Simulation summary

At the r²SCAN+rVV10 level, a zero-bias MIM junction of FE ZrO2(001) (Pca2_1) with Mo(110) on both sides (8 cation planes thick, bcc Mo strained to fit the film, abrupt single-domain model, polarization counted from cubic fluorite, with 1/2 O removed and 1/2 F added for each outermost cation at its top interface, polarized toward the top interface, at the interface that the polarization points away from) (remark: not checked against measurements) shows an area-normalised count of contacts from film oxygen to electrode molybdenum of 18.8 per nm², a d_min(O_film–Mo_electrode) of 2.06 Å, an average O–Mo contact length (O in the film, Mo in the electrode) of 2.18 Å, an area-normalised count of contacts from film zirconium to electrode molybdenum of 26.3 per nm², a d_min(Zr_film–Mo_electrode) of 2.94 Å and an average Zr–Mo contact length (Zr in the film, Mo in the electrode) of 3.42 Å. At the r²SCAN+rVV10 level, a zero-bias MIM junction of FE Hf0.5Zr0.5O2(001) (Pca2_1) with Mo(110) on both sides (8 cation planes thick, ordered alloy, bcc Mo strained to fit the film, abrupt single-domain model, polarization counted from cubic fluorite, with Al in place of the metal of the electrode's first plane at its top interface, polarized away from the top interface, at the interface that the polarization points toward) (remark: not checked against measurements; an electrode reconstructed; the film reconstructed here) shows an area-normalised count of contacts from film oxygen to electrode molybdenum of 11.4 per nm², a d_min(O_film–Mo_electrode) of 2.12 Å, an average O–Mo contact length (O in the film, Mo in the electrode) of 2.18 Å, an area-normalised count of contacts from film hafnium to electrode molybdenum of 13.9 per nm², a d_min(Hf_film–Mo_electrode) of 2.78 Å and an average Hf–Mo contact length (Hf in the film, Mo in the electrode) of 3.27 Å.